{"formula": "tetragonal Mn-Pt-Pd-Ni compound Mn6Pt2PdNi", "sg": "#99", "xc": "GGA-PBEsol", "remark": "doubtful", "lattice parameter a [angstrom]": 2.779, "lattice constant c [angstrom]": 16.96, "volumetric mass density [g/cm³]": 11.22, "average nearest-neighbor distance ⟨dNN⟩ [angstrom]": 2.555, "Mn–neighbour distance averaged over the 12 closest atoms [angstrom]": 2.644}
{"formula": "perovskite F3KNi", "case": "Al_Ni, 1 of 6 replaced", "xc": "r²SCAN", "lattice parameter a [angstrom]": 4.002, "⟨d⟩ from the doped site to its 6 NNs [angstrom]": 1.816, "relative change in volume per atom [%]": 0.634}
{"formula": "triclinic scandium platinum silicide Sc3Pt7Si4", "sg": "#2", "xc": "r²SCAN", "lattice parameter a [angstrom]": 3.905, "cell length b [angstrom]": 7.766, "lattice constant c [angstrom]": 8.185}
{"formula": "hexagonal barium iridium oxide Ba2IrO6", "sg": "#186", "case": "Fe_Ir, 1 of 4 replaced", "xc": "r²SCAN", "lattice parameter a [angstrom]": 5.743, "lattice constant c [angstrom]": 9.252, "⟨d⟩ from the doped site to its 6 NNs [angstrom]": 1.809, "relative change in volume per atom [%]": 0.222}
{"formula": "rhombohedral NaSSeY", "sg": "#160", "xc": "r²SCAN", "lattice parameter a [angstrom]": 4.051, "lattice constant c [angstrom]": 20.34}
{"formula": "cubic Nb-Ru-Al compound NbRu2Al", "sg": "#225", "case": "Au_Nb, 1 of 8 replaced", "xc": "r²SCAN", "lattice parameter a [angstrom]": 6.152, "⟨d⟩ from the doped site to its 8 NNs [angstrom]": 2.684, "relative change in volume per atom [%]": -0.102}
{"formula": "tetragonal barium manganese rhodium phosphide BaMnRhP2", "sg": "#119", "case": "Fe_Mn, 1 of 5 replaced", "xc": "r²SCAN", "lattice parameter a [angstrom]": 3.928, "lattice constant c [angstrom]": 12.40, "⟨d⟩ from the doped site to its 4 NNs [angstrom]": 2.281, "relative change in volume per atom [%]": -0.231}
{"formula": "orthorhombic yttrium gallium aluminum nitride YGa2AlN4", "sg": "#25", "xc": "HSE", "lattice parameter a [angstrom]": 3.292, "cell length b [angstrom]": 6.840, "lattice constant c [angstrom]": 4.443}